Within r²SCAN+rVV10, RhH₂Cl₆ (#15) is found to have a spacing between the uppermost valence band and the next one of like spin of 0.09 eV.

Within r²SCAN+rVV10, NaICl4 (C2/c) is found to have a ∂Eg/∂p of -191 meV/GPa, a calculated derivative of the band gap with respect to ln V of 1.91 eV, a calculated aV (lowest direct gap) of 1.55 eV and a bulk modulus (K) of 10.0 GPa.